{"formula": "Au2 Cl1 Cs6 H3", "sg": "C2/m, monoclinic", "xc": "r2SCAN+rVV10 shifted to the HSE06 gap", "refractive index at 589 nm (at 8° from c)": 2.16, "refractive index at 589 nm (nearly perpendicular to the bc plane)": 2.43, "refractive index at 589 nm (along b)": 3.40}
{"formula": "Ga5 Y2 Zn3", "sg": "Ibam, orthorhombic", "xc": "r²SCAN", "permittivity at 633 nm (ε1)": 2.4, "permittivity at 633 nm (ε2)": 29}